DFT results

| Crystal | Space group | Theory | Shear modulus [GPa] | Young's modulus [GPa] | Poisson ratio | Density [g/cm³] | Hydrostatic bulk modulus [GPa] | Universal anisotropy index |
|---|---|---|---|---|---|---|---|---|
| BaSrMg2Sn2 | P-3m1 | r²SCAN | 21.6 | 52.1 | 0.21 | 4.39 | 22.6 | 4.5 |